Fe2Mg5Ge5 (space group Cmcm) was studied in DFT-PBE, where its net spin moment equals 0.3 μB/atom.